Computed values

ZrSn3S8 [R-3m] by PBE => mh* (harmonic average over directions) 1.026 m_e, GH 22.56 GPa, VRH Young's modulus 56.09 GPa, stiffness matrix element C11 71.40 GPa, stiffness matrix element C12 21.00 GPa
ordered Ga0.5Al0.5As [Cm] by PBEsol => mh* (harmonic average over directions) 0.155 m_e
ScInSi2O7 [C2/m] by PBEsol (remark: doubtful) => mh* (harmonic average over directions) 2.724 m_e
ScGe2SbTe5 [P3m1], +1.5% biaxial strain in the (0001) plane by GLLB-SC => mh* (harmonic average over directions) 0.137 m_e
ordered Sn0.25Si0.75O2 [C2] by PBEsol+U => mh* (harmonic average over directions) 3.784 m_e
wurtzite MgSe [P63mc], +5.4% shear strain between [0001] and [11-20] by PBEsol => mh* (harmonic average over directions) 0.520 m_e, E_strained − E_unstrained 3.263 meV/atom, shear stress τ 0.742 GPa
Sc2AlN3 [Imm2], on the lattice of In2AlN3 by PBEsol => mh* (harmonic average over directions) 2.182 m_e
ordered W0.25Mo0.75Te2 [P-6m2], +2% uniaxial strain along [0001] by rev-vdW-DF2 => mh* (harmonic average over directions) 0.646 m_e, E_strained − E_unstrained 1.103 meV/atom, tension-positive uniaxial stress 0.744 GPa
ZnSc2SiO6 [I4/m] by r2SCAN+D3(BJ) (remark: doubtful) => mh* (harmonic average over directions) 1.305 m_e
LiScO2 (lithium scandate) [I41/amd] by PBEsol (remark: doubtful) => mh* (harmonic average over directions) 0.953 m_e
Ca2BiTaO6 [P21/c] by PBE => mh* (harmonic average over directions) 0.875 m_e
HfZrGeSiO8 [P-1] by PBE => mh* (harmonic average over directions) 1.713 m_e
InGaP2 [Cm], +1.5% uniaxial strain along [100] by PBE => mh* (harmonic average over directions) 0.174 m_e, E_strained − E_unstrained 1.590 meV/atom, tension-positive uniaxial stress 1.472 GPa
ordered W0.5Mo0.5Se2, 2D sheet, +0.75% uniaxial strain along a shortest lattice vector by GFN1-xTB (tight binding) => mh* (harmonic average over directions) 0.954 m_e, E_strained − E_unstrained 0.497 meV/atom, uniaxial membrane stress (negative in compression) 0.655 N/m
InScAsCl [R3m], at 8 GPa by LDA (remark: doubtful) => mh* (harmonic average over directions) 0.810 m_e
SnGe3S2Se2 [Pm] by r²SCAN => mh* (harmonic average over directions) 0.568 m_e